Relaxed structures from a DFT study of P on As's site at the As core of the Lomer edge dislocation in GaAs (F-43m)

They can include metastable forms and reference structures, such as a clean host or a free molecule. Learned potentials proposed many of the starting structures, and made any amorphous part.

The defect in the dipole's cell (As279Ga280P), relaxed in r2SCAN:
560
Lattice="19.9079 -20.1493 -2.0116 19.9108 20.1493 1.9971 0 0 16.0337" pbc="T T T"
Ga 19.943 -18.003 -0.007
As 22.039 -16.566 -0.009
As 18.064 -16.513 -0.008
Ga 24.431 -12.283 -0.01
Ga 20.44 -12.25 -0.008
Ga 16.545 -12.141 -0.006
Ga 12.632 -11.98 -0.005
As 26.511 -10.883 -0.01
As 18.532 -10.754 -0.007
As 22.453 -10.812 -0.009
As 10.615 -10.676 -0.004
As 14.637 -10.679 -0.006
Ga 8.633 -6.675 -0.003
Ga 12.598 -6.674 -0.005
Ga 16.496 -6.566 -0.006
Ga 20.367 -6.476 -0.008
Ga 24.378 -6.467 -0.01
Ga 28.469 -6.376 -0.011
Ga 32.582 -6.376 -0.012
As 10.615 -5.362 -0.004
As 6.728 -5.224 -0.003
As 14.503 -5.224 -0.005
As 18.354 -5.039 -0.007
As 22.318 -5.027 -0.009
As 26.357 -4.973 -0.01
As 34.693 -4.973 -0.012
As 30.525 -4.852 -0.011
Ga 9.399 -1.238 -0.004
Ga 11.833 -1.238 -0.004
Ga 5.553 -0.823 -0.002
Ga 15.678 -0.822 -0.007
Ga 1.54 -0.743 -0.001
Ga 19.692 -0.743 -0.007
Ga 23.728 -0.698 -0.009
Ga 37.323 -0.697 -0.013
Ga 27.82 -0.61 -0.005
Ga 33.231 -0.61 -0.007
As 19.554 -19.405 1.997
Ga 18.29 -15.096 1.996
Ga 22.257 -15.142 1.996
As 20.327 -13.673 1.996
As 24.346 -13.737 1.995
As 16.477 -13.518 1.998
Ga 18.53 -9.36 1.997
Ga 22.454 -9.366 1.995
Ga 26.5 -9.393 1.994
Ga 10.615 -9.332 1.998
Ga 14.625 -9.335 1.999
As 8.606 -8.017 2.001
As 12.624 -8.017 1.999
As 16.577 -7.935 1.999
As 20.47 -7.899 1.996
As 24.464 -7.928 1.994
As 28.512 -7.874 1.993
Ga 10.615 -4.03 2
Ga 6.846 -3.864 2.001
Ga 14.386 -3.864 1.999
Ga 18.16 -3.626 1.997
Ga 22.13 -3.596 1.995
Ga 26.222 -3.517 1.994
Ga 34.83 -3.517 1.992
Ga 30.526 -3.358 1.993
As 8.791 -2.512 2
As 12.44 -2.513 2
As 5.121 -2.215 2.003
As 16.11 -2.214 1.998
As 20.048 -2.149 1.997
As 24.058 -2.117 1.995
As 36.992 -2.117 1.991
As 28.224 -2.02 1.994
As 32.827 -2.019 1.992
Ga 8.181 1.91 2.002
Ga 13.051 1.909 1.999
Ga 4.05 2.098 2.003
Ga 17.182 2.098 1.997
Ga 21.198 2.146 1.996
Ga 25.143 2.206 1.996
Ga 35.91 2.207 1.99
Ga 28.826 2.724 1.993
Ga 32.226 2.723 1.991
As 10.615 3.107 2
As 6.238 3.467 2.002
As 14.994 3.467 1.998
As 19.101 3.583 1.997
As 23.078 3.635 1.996
As 26.781 3.938 1.994
As 34.271 3.938 1.992
P 30.526 4.253 1.992
Ga 8.6 7.719 2.001
Ga 12.634 7.718 1.999
Ga 16.71 7.865 1.998
Ga 20.702 7.899 1.996
Ga 24.596 8.008 1.995
Ga 28.51 8.168 1.994
As 10.617 9.244 2
As 14.63 9.266 1.999
As 18.688 9.336 1.998
As 22.609 9.396 1.995
As 26.504 9.469 1.995
Ga 24.646 13.583 1.995
Ga 16.765 13.682 1.999
Ga 20.775 13.673 1.997
As 18.824 15.122 1.997
As 22.788 15.11 1.996
Ga 30.527 5.53 3.932
Ga 19.95 -18.004 4.001
As 22.043 -16.566 4
As 18.073 -16.512 4.001
Ga 24.431 -12.283 3.999
Ga 20.439 -12.25 4
Ga 16.544 -12.142 4.002
Ga 12.621 -11.992 3.994
As 26.511 -10.883 3.998
As 18.531 -10.754 4.002
As 22.452 -10.812 3.999
As 10.615 -10.676 4.002
As 14.63 -10.688 3.997
Ga 8.633 -6.676 4.005
Ga 12.597 -6.675 4.003
Ga 16.496 -6.566 4.003
Ga 20.367 -6.476 4
Ga 24.378 -6.467 3.998
Ga 28.469 -6.376 3.997
Ga 32.582 -6.376 3.996
As 10.615 -5.362 4.004
As 6.728 -5.225 4.005
As 14.503 -5.225 4.003
As 18.354 -5.039 4.001
As 22.318 -5.027 4
As 26.357 -4.973 3.998
As 34.693 -4.973 3.996
As 30.525 -4.852 3.997
Ga 9.399 -1.238 4.004
Ga 11.833 -1.239 4.005
Ga 5.553 -0.823 4.007
Ga 15.678 -0.823 4.002
Ga 1.54 -0.743 4.008
Ga 19.691 -0.743 4.001
Ga 23.728 -0.698 3.999
Ga 37.323 -0.697 3.994
Ga 27.82 -0.61 3.993
Ga 33.231 -0.61 3.992
As 7.749 0.529 4.006
As 13.482 0.529 4.003
As 3.677 0.694 4.008
As 17.555 0.694 4.001
As 21.586 0.744 4
As 25.623 0.818 4
As 35.429 0.819 3.995
As 29.284 1.357 3.99
As 31.768 1.358 3.989
Ga 10.616 4.633 4.004
Ga 6.402 4.91 4.006
Ga 14.831 4.909 4.002
Ga 18.885 5.007 4.001
Ga 22.852 5.052 4
Ga 26.678 5.309 3.998
Ga 34.374 5.309 3.995
As 8.581 6.214 4.005
As 12.652 6.213 4.004
As 16.795 6.411 4.002
As 20.814 6.475 4.001
As 24.664 6.631 3.999
As 28.53 6.819 3.986
As 32.523 6.82 3.985
Ga 10.617 10.748 4.004
Ga 14.642 10.756 4.003
Ga 18.688 10.782 4.002
Ga 22.612 10.789 4
Ga 26.517 10.814 3.999
As 16.678 12.221 4.003
As 20.671 12.25 4.001
As 24.565 12.215 3.999
As 12.63 12.275 4.004
Ga 22.983 16.523 4.001
Ga 19.013 16.554 4.002
As 21.094 18 4.001
As 19.555 -19.405 6.005
Ga 18.292 -15.096 6.005
Ga 22.258 -15.142 6.004
As 20.329 -13.673 6.005
As 24.346 -13.737 6.003
As 16.477 -13.519 6.006
Ga 18.529 -9.361 6.006
Ga 22.454 -9.366 6.003
Ga 26.5 -9.393 6.002
Ga 30.525 -9.401 6.001
Ga 10.615 -9.335 6.007
Ga 14.622 -9.34 6.003
As 8.607 -8.019 6.008
As 12.623 -8.019 6.007
As 16.574 -7.938 6.005
As 20.47 -7.9 6.004
As 24.464 -7.928 6.003
As 28.512 -7.874 6.002
Ga 10.616 -4.031 6.009
Ga 6.846 -3.864 6.01
Ga 14.386 -3.864 6.008
Ga 18.159 -3.627 6.006
Ga 22.13 -3.596 6.004
Ga 26.223 -3.515 6.001
Ga 34.829 -3.515 5.999
Ga 30.526 -3.356 6
As 8.792 -2.513 6.008
As 12.44 -2.514 6.009
As 5.121 -2.215 6.011
As 16.11 -2.215 6.006
As 20.047 -2.149 6.005
As 24.058 -2.116 6.003
As 36.992 -2.116 5.999
As 28.225 -2.015 5.999
As 32.827 -2.015 5.997
Ga 8.182 1.91 6.01
Ga 13.05 1.91 6.007
Ga 4.053 2.098 6.012
Ga 17.179 2.098 6.005
Ga 21.191 2.145 6.005
Ga 25.129 2.207 6.005
Ga 35.923 2.207 5.999
Ga 28.794 2.684 6.001
Ga 32.257 2.685 6
As 10.615 3.107 6.008
As 6.24 3.468 6.01
As 14.992 3.467 6.007
As 19.097 3.584 6.006
As 23.068 3.636 6.005
As 26.77 3.933 6.001
As 34.282 3.934 5.999
As 30.526 4.282 5.98
Ga 8.6 7.719 6.009
Ga 12.634 7.718 6.008
Ga 16.711 7.865 6.006
Ga 20.703 7.899 6.005
Ga 24.597 8.007 6.003
Ga 28.52 8.157 5.993
As 10.617 9.244 6.008
As 14.631 9.266 6.007
As 18.689 9.336 6.006
As 22.611 9.395 6.004
As 26.511 9.46 5.998
Ga 24.646 13.583 6.004
Ga 16.765 13.682 6.007
Ga 20.775 13.673 6.006
As 18.824 15.122 6.006
As 22.788 15.11 6.005
Ga 19.95 -18.004 8.009
As 22.044 -16.565 8.008
As 18.074 -16.512 8.009
Ga 24.431 -12.283 8.007
Ga 20.44 -12.249 8.009
Ga 16.545 -12.142 8.011
Ga 12.629 -11.982 8.012
As 26.511 -10.883 8.007
As 18.531 -10.754 8.01
As 22.453 -10.811 8.008
As 10.615 -10.676 8.012
As 14.636 -10.681 8.011
Ga 8.633 -6.678 8.014
Ga 12.597 -6.677 8.011
Ga 16.494 -6.57 8.011
Ga 20.367 -6.476 8.008
Ga 24.378 -6.466 8.006
Ga 28.469 -6.375 8.006
Ga 32.582 -6.376 8.005
As 10.615 -5.364 8.012
As 6.729 -5.226 8.014
As 14.503 -5.226 8.012
As 18.352 -5.041 8.009
As 22.317 -5.027 8.008
As 26.357 -4.971 8.005
As 34.693 -4.972 8.003
As 30.525 -4.851 8.004
Ga 9.399 -1.238 8.012
Ga 11.833 -1.239 8.013
Ga 5.553 -0.823 8.015
Ga 15.677 -0.823 8.01
Ga 1.541 -0.743 8.016
Ga 19.691 -0.743 8.009
Ga 23.727 -0.698 8.008
Ga 37.324 -0.697 8.003
Ga 27.819 -0.617 8.006
Ga 33.232 -0.617 8.004
As 7.75 0.529 8.014
As 13.481 0.529 8.011
As 3.677 0.694 8.016
As 17.554 0.694 8.009
As 21.585 0.744 8.009
As 25.622 0.818 8.008
As 35.43 0.819 8.003
As 29.283 1.347 8.005
As 31.769 1.347 8.004
Ga 10.616 4.633 8.013
Ga 6.402 4.91 8.014
Ga 14.831 4.91 8.011
Ga 18.884 5.008 8.01
Ga 22.85 5.053 8.009
Ga 26.679 5.304 8.006
Ga 34.373 5.305 8.004
Ga 30.526 5.575 7.996
As 8.581 6.214 8.013
As 12.651 6.214 8.012
As 16.795 6.412 8.011
As 20.813 6.476 8.009
As 24.665 6.63 8.007
As 28.517 6.834 8.005
As 32.535 6.834 8.003
Ga 14.642 10.756 8.012
Ga 18.688 10.782 8.01
Ga 22.613 10.788 8.008
Ga 26.52 10.808 8.003
As 16.678 12.221 8.011
As 20.672 12.249 8.009
As 24.568 12.211 8.006
As 12.631 12.275 8.012
Ga 22.983 16.522 8.01
Ga 19.013 16.554 8.01
As 21.095 18 8.009
As 19.555 -19.405 10.013
Ga 18.292 -15.096 10.013
Ga 22.258 -15.142 10.013
As 20.329 -13.673 10.013
As 24.346 -13.737 10.012
As 16.477 -13.519 10.015
Ga 18.529 -9.361 10.014
Ga 22.454 -9.365 10.012
Ga 26.5 -9.392 10.011
Ga 30.525 -9.4 10.01
Ga 10.616 -9.335 10.018
Ga 14.622 -9.34 10.019
As 8.607 -8.019 10.018
As 12.623 -8.019 10.017
As 16.574 -7.938 10.017
As 20.47 -7.899 10.013
As 24.464 -7.927 10.011
As 28.512 -7.873 10.01
Ga 10.616 -4.031 10.016
Ga 6.846 -3.865 10.017
Ga 14.386 -3.865 10.016
Ga 18.159 -3.627 10.013
Ga 22.13 -3.596 10.012
Ga 26.221 -3.517 10.011
Ga 34.83 -3.518 10.009
Ga 30.526 -3.358 10.01
As 8.792 -2.513 10.016
As 12.44 -2.514 10.017
As 5.121 -2.215 10.019
As 16.11 -2.215 10.014
As 20.047 -2.149 10.013
As 24.058 -2.117 10.012
As 36.993 -2.117 10.007
As 28.223 -2.02 10.011
As 32.828 -2.02 10.009
Ga 8.182 1.909 10.018
Ga 13.05 1.909 10.015
Ga 4.054 2.098 10.02
Ga 17.179 2.098 10.013
Ga 21.191 2.145 10.013
Ga 25.129 2.206 10.012
Ga 35.924 2.207 10.007
Ga 28.793 2.684 10.01
Ga 32.259 2.684 10.009
As 10.615 3.107 10.017
As 6.24 3.468 10.018
As 14.992 3.467 10.015
As 19.097 3.584 10.014
As 23.067 3.636 10.013
As 26.769 3.933 10.011
As 34.282 3.933 10.009
As 30.526 4.281 10.01
Ga 8.6 7.719 10.018
Ga 12.634 7.719 10.016
Ga 16.71 7.866 10.015
Ga 20.702 7.9 10.013
Ga 24.597 8.006 10.012
Ga 28.513 8.167 10.011
As 10.617 9.244 10.017
As 14.63 9.266 10.016
As 18.688 9.337 10.015
As 22.61 9.395 10.012
As 26.505 9.467 10.011
Ga 24.648 13.579 10.012
Ga 16.765 13.682 10.015
Ga 20.775 13.673 10.014
As 18.825 15.122 10.014
As 22.79 15.107 10.013
Ga 19.95 -18.004 12.018
As 22.043 -16.566 12.017
As 18.073 -16.512 12.017
Ga 24.431 -12.283 12.016
Ga 20.439 -12.25 12.018
Ga 16.544 -12.142 12.019
Ga 12.621 -11.992 12.03
As 26.511 -10.883 12.015
As 18.531 -10.754 12.018
As 22.453 -10.812 12.016
As 10.615 -10.676 12.023
As 14.63 -10.689 12.025
Ga 8.634 -6.676 12.022
Ga 12.597 -6.675 12.02
Ga 16.496 -6.566 12.019
Ga 20.367 -6.476 12.017
Ga 24.378 -6.466 12.016
Ga 28.469 -6.375 12.015
Ga 32.582 -6.376 12.014
As 10.615 -5.362 12.021
As 6.728 -5.225 12.022
As 14.503 -5.225 12.02
As 18.354 -5.039 12.018
As 22.318 -5.027 12.017
As 26.358 -4.971 12.016
As 34.693 -4.972 12.014
As 30.525 -4.851 12.015
Ga 9.399 -1.238 12.02
Ga 11.833 -1.239 12.021
Ga 5.553 -0.823 12.023
Ga 15.677 -0.823 12.018
Ga 1.541 -0.744 12.024
Ga 19.691 -0.744 12.017
Ga 23.727 -0.698 12.016
Ga 37.324 -0.697 12.011
Ga 27.819 -0.618 12.015
Ga 33.232 -0.617 12.014
As 7.75 0.529 12.023
As 13.481 0.529 12.019
As 3.677 0.694 12.024
As 17.554 0.694 12.017
As 21.585 0.744 12.017
As 25.622 0.818 12.017
As 35.43 0.819 12.011
As 29.283 1.347 12.014
As 31.769 1.347 12.013
Ga 10.616 4.633 12.021
Ga 6.402 4.91 12.023
Ga 14.831 4.91 12.02
Ga 18.884 5.008 12.018
Ga 22.85 5.053 12.017
Ga 26.679 5.305 12.016
Ga 34.373 5.305 12.013
Ga 30.526 5.575 12.024
As 8.581 6.214 12.022
As 12.651 6.214 12.021
As 16.794 6.412 12.019
As 20.813 6.476 12.018
As 24.664 6.63 12.016
As 28.517 6.834 12.016
As 32.535 6.834 12.015
Ga 14.642 10.757 12.02
Ga 18.688 10.783 12.019
Ga 22.613 10.789 12.017
Ga 26.52 10.808 12.02
As 16.678 12.222 12.02
As 20.672 12.249 12.018
As 24.568 12.211 12.018
As 12.63 12.276 12.021
Ga 22.983 16.522 12.017
Ga 19.013 16.554 12.019
As 21.095 18 12.017
As 19.554 -19.405 14.022
Ga 18.29 -15.096 14.022
Ga 22.257 -15.142 14.021
As 20.327 -13.673 14.022
As 24.345 -13.737 14.02
As 16.477 -13.518 14.023
Ga 18.53 -9.36 14.022
Ga 22.454 -9.366 14.02
Ga 26.5 -9.393 14.019
Ga 30.525 -9.401 14.018
Ga 10.616 -9.332 14.027
Ga 14.625 -9.335 14.023
As 8.607 -8.018 14.026
As 12.624 -8.017 14.024
As 16.577 -7.935 14.023
As 20.47 -7.899 14.021
As 24.464 -7.928 14.02
As 28.512 -7.874 14.019
Ga 10.616 -4.03 14.025
Ga 6.846 -3.864 14.026
Ga 14.386 -3.864 14.024
Ga 18.16 -3.626 14.022
Ga 22.13 -3.595 14.021
Ga 26.223 -3.515 14.021
Ga 34.829 -3.515 14.019
Ga 30.526 -3.355 14.02
As 8.791 -2.512 14.025
As 12.44 -2.513 14.025
As 5.121 -2.215 14.028
As 16.11 -2.214 14.023
As 20.048 -2.149 14.022
As 24.058 -2.116 14.021
As 36.992 -2.116 14.016
As 28.225 -2.015 14.023
As 32.826 -2.015 14.021
Ga 8.182 1.91 14.027
Ga 13.05 1.909 14.024
Ga 4.053 2.098 14.029
Ga 17.179 2.098 14.022
Ga 21.191 2.145 14.021
Ga 25.129 2.207 14.02
Ga 35.923 2.208 14.015
Ga 28.794 2.684 14.018
Ga 32.258 2.685 14.017
As 10.615 3.107 14.025
As 6.24 3.467 14.027
As 14.992 3.467 14.024
As 19.097 3.583 14.022
As 23.068 3.636 14.021
As 26.77 3.933 14.02
As 34.282 3.934 14.018
As 30.526 4.282 14.039
Ga 8.6 7.719 14.026
Ga 12.634 7.719 14.025
Ga 16.711 7.865 14.023
Ga 20.703 7.899 14.022
Ga 24.597 8.007 14.02
Ga 28.52 8.157 14.028
As 10.617 9.244 14.025
As 14.631 9.266 14.024
As 18.689 9.336 14.023
As 22.611 9.395 14.021
As 26.511 9.46 14.025
Ga 24.646 13.583 14.02
Ga 16.764 13.683 14.024
Ga 20.775 13.673 14.022
As 18.824 15.123 14.023
As 22.788 15.11 14.021
As 7.749 0.529 16.031
As 13.482 0.529 16.028
As 3.676 0.694 16.033
As 17.555 0.694 16.026
As 21.586 0.744 16.025
As 25.623 0.818 16.024
As 35.429 0.819 16.019
As 29.284 1.358 16.03
As 31.768 1.358 16.028
Ga 10.616 4.633 16.03
Ga 6.402 4.91 16.031
Ga 14.831 4.909 16.028
Ga 18.885 5.007 16.027
Ga 22.852 5.052 16.026
Ga 26.678 5.309 16.024
Ga 34.374 5.309 16.022
As 8.581 6.214 16.03
As 12.652 6.213 16.029
As 16.795 6.412 16.028
As 20.814 6.475 16.026
As 24.664 6.631 16.024
As 28.529 6.82 16.035
As 32.522 6.82 16.033
Ga 14.642 10.756 16.028
Ga 18.688 10.782 16.027
Ga 22.612 10.789 16.025
Ga 26.517 10.814 16.024
As 16.678 12.221 16.028
As 20.671 12.25 16.026
As 24.565 12.214 16.024
As 12.63 12.275 16.029
Ga 22.983 16.523 16.026
Ga 19.012 16.554 16.027
As 21.094 18 16.026
Ga 30.526 5.531 16.087
